Simulation summary

r2SCAN predicts that BaMoSe3 (space group P63/mmc) (at 3 GPa) has a density of states within about 0.2 eV of the Fermi energy of 0.385 states/eV per atom, a spin polarization near the Fermi level of 65.23 % and a highest spin magnetic moment among all atomic sites of 1.345 μ_B.
r2SCAN predicts that Ti₆CrSb₂ (space group Amm2) (remark: doubtful: the average over energy may be far from the value at the Fermi level itself, and can even change the other way) has a density of states within about 0.2 eV of the Fermi energy of 1.004 states/eV per atom.
r²SCAN+rVV10 gives SnPdTe₃Se (space group P3m1) a density of states within about 0.2 eV of the Fermi energy of 0.385 states/eV per atom.
PBEsol gives MnHg₃Se₄ (space group P-43m) (+1% isotropic strain within the (111) plane) a density of states within about 0.2 eV of the Fermi energy of 0.064 states/eV per atom, a spin polarization near the Fermi level of 63.76 %, a highest spin magnetic moment among all atomic sites of 4.151 μ_B, a magnetocrystalline anisotropy energy (positive for an easy axis) of 0.000 meV/atom, a MCA energy density (+ easy axis, − easy plane) of -0.002 MJ/m³ and an E_strained − E_unstrained of 1.307 meV/atom.
HSE03 predicts that Zr₃W₂ (space group I4/mmm) (uniaxial strain ∥ [001]: -1.6%) has a density of states within about 0.2 eV of the Fermi energy of 1.089 states/eV per atom, an E_strained − E_unstrained of 1.676 meV/atom and a σ (uniaxial, tension positive) of -1.335 GPa.
SCAN predicts that Mo₂IrO₆ (space group P-3m1) (remark: not the ground state) has a density of states within about 0.2 eV of the Fermi energy of 0.166 states/eV per atom, a spin polarization near the Fermi level of -16.07 % and a highest spin magnetic moment among all atomic sites of 1.773 μ_B.
r²SCAN-L gives Gd2MoO2 (space group I4/mmm) a density of states within about 0.2 eV of the Fermi energy of 0.394 states/eV per atom, a spin polarization near the Fermi level of -62.17 % and a highest spin magnetic moment among all atomic sites of 6.757 μ_B.
PBEsol gives Cr2Mn (space group C2/m) (+3% biaxial strain in the (010) plane) a density of states within about 0.2 eV of the Fermi energy of 1.339 states/eV per atom, an E_strained − E_unstrained of 31.16 meV/atom and an average of the two in-plane principal stresses (tension taken as positive) of 14.45 GPa.
WC predicts that LiB (lithium monoboride) (space group P6₃/mmc) has a density of states within about 0.2 eV of the Fermi energy of 0.159 states/eV per atom.
BLYP gives NbSi₂O₆ (space group P-31m) (uniaxial strain ∥ [0001]: +0.75%) a density of states within about 0.2 eV of the Fermi energy of 0.635 states/eV per atom.
HSE06 gives HfPdRuGa (space group F-43m) (on the lattice of HfPdNiGa) a density of states within about 0.2 eV of the Fermi energy of 0.541 states/eV per atom, a mean magnitude of the group velocity on the Fermi surface of 5.158 10⁵ m/s, an elastic modulus C11 of 161.8 GPa, an elastic modulus C12 of 252.8 GPa and an elastic modulus C44 of 95.27 GPa.
r²SCAN+SOC predicts that Zr₂Ag₂In₃Sn (space group Fmmm) has a density of states within about 0.2 eV of the Fermi energy of 0.340 states/eV per atom.
MVS predicts that MoNi5Al4 (space group P4/mmm) (+0.5% biaxial strain in the (001) plane) has a density of states within about 0.2 eV of the Fermi energy of 0.605 states/eV per atom.
PBEsol gives PdNi2AsTe (space group P21/m) a density of states within about 0.2 eV of the Fermi energy of 0.632 states/eV per atom.
PBEsol predicts that MnFe₃Si₄ (space group R3) (-0.8% isotropic strain within the (0001) plane) has a density of states within about 0.2 eV of the Fermi energy of 0.777 states/eV per atom, a spin polarization near the Fermi level of -20.18 % and an average of the two in-plane principal stresses (tension taken as positive) of -4.179 GPa.
MS-PBEl gives PdGaCl₆ (space group P-1) a density of states within about 0.2 eV of the Fermi energy of 0.628 states/eV per atom.
rVV10 predicts that C (carbon) (space group I4/mmm) has a density of states within about 0.2 eV of the Fermi energy of 0.421 states/eV per atom and a mean magnitude of the group velocity on the Fermi surface of 7.687 10⁵ m/s.
PBEsol gives TaCo₃Si₅ (space group I-4m2) a density of states within about 0.2 eV of the Fermi energy of 0.305 states/eV per atom, a Hill shear modulus of 87.89 GPa, a Hill-averaged Young's modulus of 229.5 GPa, an elastic modulus C11 of 326.2 GPa, an elastic modulus C12 of 117.5 GPa and an elastic modulus C13 of 147.8 GPa.
PBEsol gives V₂Ni₇ (space group C2/m) (remark: doubtful: it relaxed to a cell whose proportions differ from the given one's by over 8%) a density of states within about 0.2 eV of the Fermi energy of 1.002 states/eV per atom.
PBEsol predicts that Sn₂Cd₃S₂Se₃ (space group R3m) (in the Sn₂Ge₃S₂Se₃ lattice) (remark: doubtful: it relaxed to a cell whose proportions differ from the given one's by over 8%) has a density of states within about 0.2 eV of the Fermi energy of 0.089 states/eV per atom.
r2SCAN predicts that NbRu3 (space group I4/mmm) has a density of states within about 0.2 eV of the Fermi energy of 1.010 states/eV per atom and a mean magnitude of the group velocity on the Fermi surface of 4.614 10⁵ m/s.
SCAN predicts that Ti₃Ru (space group Fm-3m) (under 7.5 GPa pressure) has a density of states within about 0.2 eV of the Fermi energy of 0.771 states/eV per atom, a mean magnitude of the group velocity on the Fermi surface of 4.088 10⁵ m/s, a spin polarization near the Fermi level of -10.93 % and a highest spin magnetic moment among all atomic sites of 1.356 μ_B.
SG4 predicts that Sc₂Nb₂Fe₂SiGe₃ (space group Cm) ((100) biaxial strain, ε_∥ = +1.5%, ε_⊥ = 0) has a density of states within about 0.2 eV of the Fermi energy of 0.720 states/eV per atom.
LDA predicts that VCrIr₆ (space group P4/mmm) has a density of states within about 0.2 eV of the Fermi energy of 0.765 states/eV per atom, a spin polarization near the Fermi level of 37.73 % and a highest spin magnetic moment among all atomic sites of 1.604 μ_B.
r²SCAN+rVV10 predicts that Hf₂VS₆ (space group R-3) (under 2 GPa pressure) (remark: doubtful) has a density of states within about 0.2 eV of the Fermi energy of 0.357 states/eV per atom.
r2SCAN predicts that Zr4InBi (space group Cmmm) (+3% biaxial strain in the (100) plane) has a density of states within about 0.2 eV of the Fermi energy of 0.608 states/eV per atom, an E_strained − E_unstrained of 21.33 meV/atom and an average of the two in-plane principal stresses (tension taken as positive) of 4.646 GPa.
BLYP gives YSc₂InN (space group P4/mmm) a density of states within about 0.2 eV of the Fermi energy of 0.513 states/eV per atom.
AM05 gives Pt₄Mn₃Fe (space group I4/mmm) (remark: not the ground state) a density of states within about 0.2 eV of the Fermi energy of 1.011 states/eV per atom, a spin polarization near the Fermi level of -14.21 % and a highest spin magnetic moment among all atomic sites of 3.536 μ_B.
OFR2 gives Cs2AgPbBr5Cl (space group I4mm) a density of states within about 0.2 eV of the Fermi energy of 0.150 states/eV per atom.
WC gives Cd5Se4Te (space group I4/mmm) (on the lattice of Sn5Se4Te) a density of states within about 0.2 eV of the Fermi energy of 0.464 states/eV per atom.
LDA predicts that PbWS₂Se₂ (space group C2/m) has a density of states within about 0.2 eV of the Fermi energy of 0.466 states/eV per atom.
LDA gives 211 MAX phase vanadium aluminium carbide ((11-20) biaxial strain, ε_∥ = -2.4%, ε_⊥ = 0) a density of states within about 0.2 eV of the Fermi energy of 0.522 states/eV per atom.